{"compound": "Se2SnZn", "space_group": "R3m", "method": "PBE+D3(BJ)", "remark": "without LO-TO splitting", "ω_max(Γ) [1/cm]": 241}